DFT results

| formula | space group | system | functional | remark | result |
|---|---|---|---|---|---|
| Ti₂WIn | #123 | neutral vacant indium site (Va_In), 32-atom supercell, referenced to the pure elements | DFT (PBEsol) | - | energy of formation 2.69 eV |
| YPd₂Sn | #194 | (10-10) slab, film thickness 3.9 Å | mBEEF | doubtful: it includes the strain energy of another functional's geometry | surface energy 1.50 J/m² |
| CaLa2Zn | Immm | (001) surface, 18.4 Å film | hybrid DFT (HSE06) | doubtful: it includes the strain energy of another functional's geometry | surface energy 0.99 J/m² |
| SnPt3S4Se4 | P-3m1 | Cl substituting for Se (next to 3 Pt), 6.25% Cl | HSE06+D3(BJ) | - | computed maximum bandgap in the neighbourhood of the Fermi energy 0.705 eV; computed energy separation between the highest filled and lowest empty states 0.000 eV |
| B₃NPAs | #8 | (010) slab, film thickness 4.4 Å | DFT (r2SCAN) | - | VBM depth below vacuum 5.41 eV |
| Mo₄NiCuAl₁₀ | #47 | - | DFT (r2SCAN) | - | electronic density of states near the Fermi level (within about 0.4 eV) 0.424 states/eV per atom |
| Mn2Ag2AsS6 | C2/m | (110) surface, 5.1 Å film | DFT (LDA) | not the ground state | magnetization M 0.64 μB per atom |
| SiO2 | P6322 | Re substituting for Si, 8.33% Re | TASK | - | net spin magnetization integrated over the cell 1 Bohr magnetons |
| chalcopyrite ZnSiSb₂ | - | - | DFT (PBEsol) | - | effective mass of electrons 0.15 m_0 |
| ordered InAs₀.₅Sb₀.₅ | #12 | (100) slab, film thickness 13.5 Å | MS-PBEl | - | electronic density of states near the Fermi level (within about 0.2 eV) 0.557 states/eV per atom |
| Na2Li2Ta3NbTe8 | Cm | - | DFT (r2SCAN) | - | formation energy -0.67 eV per atom |
| BaI₄ | #2 | (100) slab, film thickness 23.0 Å | HISS | - | computed E_gap 2.49 eV |